r2SCAN molecular dynamics run on bare Si(100) p(2x2) slab with tilted dimers, one impact of a neutral 75 eV Ar atom, normal incidence, impact line 1.79 Å from a top Si atom and 0.84 Å from another Si atom 1.4 Å below the top, slab at 0 K (remark: the slab is thin for this impact; one trajectory, not a mean) finished: final kinetic energy of the remaining atoms after 579 fs = 12.57 eV, change in potential energy ΔU at the end of the trajectory, t = 579 fs = 26.33 eV, total energy absorbed by the damping that represents the bulk at the final time of 579 fs = 33.57 eV